Compound & Space group & Theory & Electron band mass [m0] \\
\hline
Sb5O7I & P21/c & r2SCAN+rVV10 & 1.40 \\
Bi4 Ni4 Ti3 & No. 121 & r2SCAN meta-GGA & 1.10 \\
CsHoMgCl6 & P312 & r2SCAN+rVV10 & 2.90 \\
Bi7 O24 Sc1 Ti6 & No. 1 & r2SCAN meta-GGA & 1.30 \\